Computed values

Formula  Symmetry  Case  Functional  Remark  Result
cassiterite (tin dioxide)  -  Pt incorporated on the Sn sublattice, charge +1, spin 1/2, about D2h symmetry, nucleus: Sn with 6 O at 2.06 to 2.07 Å, 4.77 Å from the atom with the most spin, mean of 4 alike  hybrid DFT (HSE06)  -  net spin within the atom's Voronoi cell 0.000 electrons
HfZrO4 (HZO)  No. 7  Ti–La complex (Ti_{Hf}–La_{Hf}), polar orthorhombic phase, Hf and Zr in alternate (001) planes, charge 0, spin 1/2, about C1 symmetry, nucleus: Hf with 7 O at 2.09 to 2.19 Å, 2.13 Å from the atom with the most spin  hybrid DFT (HSE06)  a lower, rearranged state exists  net spin within the atom's Voronoi cell -0.008 electrons; p-orbital spin population in the atom's PAW sphere -0.001 electrons; integrated d spin density inside the atomic PAW sphere -0.007 electrons
monoclinic zirconia  No. 14  Y–Si complex (Y_{Zr}–Si_{Zr}), charge 0, spin 1/2, about C1 symmetry, nucleus: Si with 4 O at 1.63 to 1.69 Å, part of the defect, 3.23 Å from the atom with the most spin  DD-PBE0 on HSE06 geometries  a lower, rearranged state exists  net spin within the atom's Voronoi cell -0.001 electrons
InGaZnO4  P2/m  W on Ga's site, Ga and Zn ordered in rows, charge +2, spin 1/2, about Cs symmetry, nucleus: W with 5 O at 1.84 to 2.11 Å, part of the defect and with the most spin  PBEsol on HSE06 geometries  sensitive to the k-mesh  net spin within the atom's Voronoi cell 0.552 electrons